First-principles data

alpha-quartz SiO2 (P3221), B on Si's site next to P on Si's site, net spin 0 μB at charge 0 and 1 μB at charge -1, in a metastable form at charge 0; DFT-HSE06 (remark: one charge is never the lowest (negative U); from an extrapolated curve; such barriers missed their lab check, and real ones can be far lower); Eb,n (classical, CC diagram, q = 0 before capture): 0.88 eV; Marcus barrier height for electron trapping at the defect with charge 0: 0.79 eV; Marcus-theory energy barrier to hole capture, initial charge -1: 0.90 eV
SnS-structured monolayer PbSnSSe with Sn and Se uppermost and Pb and S lowermost, optimized from a polar starting geometry; r²SCAN+rVV10 (remark: not checked against measurements); valence band maximum relative to the vacuum above, at 0.84 of the way from Γ to X: -4.665 eV; EC − E_vac,top at 0.84 of the Γ→Y path: -3.295 eV
reaction Hf(HN(CH3)2)(N(CH3)2)3N* → Hf(N(CH3)2)3N* + HN(CH3)2* on Hf/N-terminated HfN(100); RPBE//rev-vdW-DF2 (remark: only an estimate, as no saddle converged); ETS − EIS, with the adsorbed reactant as initial state: 0.17 eV
an interstitial O2 molecule in amorphous In-Ga-Zn oxide (In:Ga:Zn = 1:1:2), mean over sites beside voids, Fermi level at the conduction band minimum, against O2 gas; DFT-r2SCAN (remark: a learned potential made the glass; not checked against measurements, and a related check on crystals missed; without dispersion); defect formation energy, q = -1: 0.14 eV; defect formation energy, q = -2: -0.22 eV
the gas-phase ligand exchange SiH3Br + AlH3 → SiH4 + AlH2Br; transition-state theory with Eckart tunneling on CCSD(T)//ωB97X-D3(BJ) (remark: not checked against measurements; overstated, as the saddle lies below the reactants; its basis overbinds saddles with such heavy atoms, so the barrier is probably too low); log10 rate constant (cm3 molecule-1 s-1, 100 °C, high-P limit): -13.9; log10 rate constant (cm3 molecule-1 s-1, 200 °C, high-P limit): -13.6; log10 rate constant (cm3 molecule-1 s-1, 300 °C, high-P limit): -13.4; log10 rate constant (cm3 molecule-1 s-1, 400 °C, high-P limit): -13.2
Mo (Im-3m), W-C pair (W on Mo's site and interstitial C), 108-site supercell; PBEsol on rescaled r²SCAN geometries (remark: not checked against measurements); binding energy of the lowest-energy configuration found (positive = attractive): 0.010 eV
phosphosilicate glass (PSG) with P:Si = 1:8 (Si32P4O74 model), reaction P-O + H2S → P-SH + H-O of one molecule with one P-O bond, reacted state of one typical bond of 1.56 Å, first shell of 4 O around the attacked P and 1 P + 1 Si around the departing O, whose bond angle is 153°; r²SCAN+rVV10 (remark: the glass is a bond-switching model); distance between the attacked P and the leaving O: 3.12 angstrom; P–S distance (attacked atom to the molecule's S): 2.05 angstrom; S–H distance (S from the molecule, H the transferred atom): 4.08 angstrom; leaving O–transferred H separation: 0.99 angstrom
silicon, In–Pt complex (In_Si–Pt_Si), total magnetization (μB): 1 for q = 0, 0 for q = -1; DD-r²SCAN (remark: from an extrapolated curve; such barriers missed their lab check, and real ones can be far lower); Eb,n (classical, CC diagram, q = 0 before capture): 0.11 eV
initially bare ZrN(100), after replacing 9.5 N per nm² by 3 F each, removal of one surface atom as ZrF4(g), lateral cell area of 0.84 nm²; RPBE//r²SCAN+rVV10 (remark: not checked against measurements; a rebuilt layer, which a real surface needn't reach; an upper bound; its electronic state is in doubt); energy required for removal at the least strongly held site found, any ligands being taken from the surface: 0.52 eV
the reaction SiH3Cl* → SiH2Cl* + H* on Si-terminated tetragonal MoSi2(112) precovered with 8.1 Cl per nm², 1.24 nm² cell; optB88-vdW//rev-vdW-DF2 (remark: the same calculation in rev-vdW-DF2 missed its lab check on clean surfaces' barriers; the layer has a lower arrangement that the search missed; the surface itself rearranges; the layer rearranges into a higher form than its reference, and a lower one may exist; may include a further rebuilding of the surface); TS energy vs. gas-phase reactant: 1.37 eV; transition-state energy relative to that on the clean surface, both referenced to the gas phase: 1.36 eV
6-atom Fe cluster on TiN(111) capped by 1 ML NH occupying the N sites of the following layer, most stable cluster geometry obtained, surface reaction not included; RPBE (remark: the same calculation in r2SCAN+rVV10 missed its lab check; rests on an intact structure that is metastable against reacting with the surface; an idealized termination); energy gain per atom on clustering of isolated adatoms (positive if clustering is favorable): 0.22 eV; dissociation energy for loss of one atom as an isolated adatom: 0.73 eV; per-atom energy with the bulk metal as zero: 1.73 eV; energy released per atom on forming the adsorbed cluster from free gas-phase atoms (positive if exothermic): 2.54 eV
additional calcium atom in the amorphous LaAlO3 matrix, total charge +2, EF halfway between the band edges, sample mean over cells with the metal at each cell's lowest-energy site; HSE06 on r²SCAN geometries (remark: not checked against measurements; a learned potential made the glass); solution energy relative to a free calcium atom: -5.06 eV
hydroxylated MgO(111) (13.1 bridging OH/nm²) after OH → F exchange at 13.1 sites per nm², lateral cell area of 0.92 nm²; r²SCAN+rVV10; mean Bader charge before modification of surface Mg bonded to 3 F of the added atoms: 1.75 e; final-state mean Bader charge of surface magnesium bonded to 3 added F: 1.76 e; pre-modification average Mg–O back-bond distance (bonds that remain unbroken) at surface Mg sites that bind 3 added F: 2.102 angstrom; average backbond length to O after the modification for surface Mg bound to 3 of the added F (intact backbonds only): 2.100 angstrom
gaseous Sb(SiH3), name: (silyl)antimony; binary-encounter-Bethe (BEB) theory on G0W0 levels//ωB97X-D3(BJ) (remark: not checked against measurements); electron energy at the ionization cross section maximum: 50 eV
amorphous 2:1:1 indium-gallium-zinc oxide, O atom (bonded to 4 In; 2.38 Å from the defect) at an O vacancy holding one H (charge +1; as H on metal; the missing O was bonded to 3 In; nearest metals In at 1.9 Å, In at 2.1 Å, In at 2.3 Å, In at 3.1 Å and Ga at 3.3 Å); DFT-r2SCAN (remark: such values missed their lab check; a learned potential made the glass); electric quadrupole coupling constant C_Q of the O-17 nucleus: -1.48 MHz; asymmetry parameter of the nuclear quadrupole interaction: 0.67
single calcium atom on free-standing graphene with a divacancy whose 4 rim atoms alternate N, O, N, ...; rev-vdW-DF2 on r²SCAN+rVV10 geometries (remark: not checked against measurements; leaving the opening costs more); Eb for penetration through the sheet, from the landing site: 1.37 eV
bare InP(110) surface, etch step *PH2 + *PH → *P + PH3(g) (PH3 forming from PH2 and a neighbouring PH; once the site has reacted with 3 HCl), lateral cell area of 1.47 nm²; ωB97M-V//r²SCAN+rVV10 (remark: not checked against measurements; the initial surface may have a lower form; the reference surface relaxed to a lower form); overall reaction energy to the desorbed products: 1.33 eV; reaction energy with the adsorbed products as the final state: 0.12 eV
amorphous Ga-Zn oxide (Ga:Zn = 1:2), O atom (bonded to 1 Ga and 2 Zn; 2.69 Å from the defect) at an O vacancy (charge 0; the missing O was bonded to 1 Ga and 3 Zn; nearest metals Zn at 1.4 Å, Ga at 1.7 Å, Zn at 1.9 Å, Zn at 2.4 Å and Zn at 3.4 Å); DFT-r2SCAN (remark: not checked against measurements; a learned potential made the glass; with the core hole its sign may differ); initial-state O 1s core-level shift (CLS) from the mean O binding energy in the defect-free film: -0.23 eV; change in the atom's initial-state O 1s binding energy on introducing the defect: 0.19 eV
alpha-alumina, Au at the Al position, total magnetization (μB): 2 for q = 0, 1 for q = -1; DFT-r2SCAN (remark: such values missed their lab check); emission linewidth at 0 K for electron capture by the 0 charge state: 0.62 eV; emission bandwidth at 0 K for hole capture by a center of charge -1: 0.60 eV
product complex for the gas-phase ligand-exchange reaction TiI4 + Ga(CH3)3 → Ti(CH3)I3 + Ga(CH3)2I, in the singlet electronic state; ωB97X-D3(BJ); relative entropy at 298 K and 1 bar (vs. separated reactants): -156.1 J/(mol K); bond length d_I–Ga of the additional bond between the two reacting species: 2.66 angstrom; Mayer bond order for the additional inter-reactant I-Ga bond: 0.54; Hirshfeld group charge Q of the atoms originating from the first reactant: -0.04 e
aqueous conversion of [Sn(C2H7NO)(OH)(H2O)]⁺ (distorted seesaw, singlet, ligand bound by 1 alcohol OH and 1 amine N, protonated at coordinated alcohol O) to [Sn(C2H7NO)(OH)]⁺ (trigonal pyramidal, singlet, ligand bound by 1 alcohol OH and 1 amine N, protonated at coordinated alcohol O), balanced by liquid water; ligand, in any protonation state: ethanolamine; LC-ωPBE-D3(BJ)/SMD//B3LYP-D4 with no outer waters (remark: not checked against measurements); standard Gibbs free energy change at 25 °C: -1.0 kJ mol⁻¹
additional magnesium atom in the amorphous Si4O5N2 matrix, total charge +2, EF halfway between the band edges, sample mean over cells with the metal at each cell's lowest-energy site; HSE06 on r²SCAN geometries (remark: not checked against measurements; a learned potential made the glass); solution energy relative to a free magnesium atom: -1.27 eV
Ar at the Σ5 (310)[001] symmetric tilt grain boundary in fcc Cu, one solute atom per 0.81 nm²; DFT-PBEsol (remark: the same calculation in r2SCAN missed its lab check); min E_seg vs. substitutional solute in bulk Cu (E_seg < 0: segregation favored): -1.62 eV
Sc-doped polar orthorhombic HfO2 (Pca2₁) with Sc on 6.25% of cation sites and charge-compensating vacancies on 1.56% of O sites, biaxially strained (-1%) (001) film, single Hf30Sc2O63 SQS, coherent polarization reversal through the tetragonal structure; r²SCAN+rVV10 (remark: this method missed its lab check; real films switch at far lower fields); intrinsic coercive field from the maximum slope of the switching path, forward: 16.1 MV/cm; Ec,int from the path's maximum slope, backward direction: 15.2 MV/cm